DFT results

Crystal; Symmetry; Functional; Remark; Highest zone-center phonon frequency [cm⁻¹]
tetragonal TiPd4; #87; DFT-PBEsol; without LO-TO splitting; 200